Within optB86b-vdW, MnHg₂S₃ (I4̄m2) (remark: doubtful: it includes the strain energy of another functional's geometry) is found to have a formation energy from the elements of -0.32 eV/atom.
Within PBE+D3, BiSb3Te6 (C2/m) (remark: doubtful: it includes the strain energy of another functional's geometry) is found to have a formation energy from the elements of -0.15 eV/atom.
Within MS2, CeLaFe2Ge2 (P4mm) (remark: doubtful: it includes the strain energy of another functional's geometry) is found to have a formation energy from the elements of -0.51 eV/atom.
PbSi₂CGe₂ (P3m1) was studied in GGA-PBEsol (remark: doubtful: it includes the strain energy of another functional's geometry), where its formation energy from the elements equals 0.32 eV/atom.
MoCoAl₂ (P4/mmm) was studied in MACE-MPA-0 (machine-learned potential), where its formation energy from the elements equals -0.34 eV/atom.
InSbSeTe₂ (R3m) was studied in GGA-PBE (remark: doubtful: it includes the strain energy of another functional's geometry), where its formation energy from the elements equals -0.24 eV/atom.
Within PW91, CoPt (Pm-3m) is found to have a formation energy from the elements of 0.10 eV/atom. When CoPt (P4/mmm) is measured, the formation enthalpy is -26.8 kJ/mol (ordered).
Within WC, Fe₃Rh (Fm3̄m) (remark: doubtful: it includes the strain energy of another functional's geometry) is found to have a formation energy from the elements of 0.03 eV/atom.
Within GGA-PBE, AuScO₂ (P3m1) (remark: doubtful: it includes the strain energy of another functional's geometry) is found to have a formation energy from the elements of -1.64 eV/atom.
Within DFT-LDA, PbSiS₂F₂ (Pmn2₁) (remark: doubtful: it includes the strain energy of another functional's geometry) is found to have a formation energy from the elements of -1.54 eV/atom.
Within GGA-PBE, GeTiO₃ (Pm3̄m) is found to have a formation energy from the elements of -2.00 eV/atom.
Within r2SCAN meta-GGA, β-SrBr₂ (Fm3̄m) is found to have a formation energy from the elements of -2.54 eV/atom. In the lab, SrBr2 (P4/n) shows a formation enthalpy of -171.7 kcal/mol (298 K).
Cu₃PSb (Pmm2) was studied in WC (remark: doubtful: it includes the strain energy of another functional's geometry), where its formation energy from the elements equals 0.07 eV/atom.
Within SCAN, MgSnN₂ (R3m) (remark: doubtful: it includes the strain energy of another functional's geometry) is found to have a formation energy from the elements of -0.34 eV/atom.
Within DFT-LDA, W₂MoS₆O₃ (Cmmm) (remark: doubtful: it includes the strain energy of another functional's geometry) is found to have a formation energy from the elements of -0.91 eV/atom.
Within GGA-PBEsol, GaSn₂ (P2) is found to have a formation energy from the elements of 0.01 eV/atom.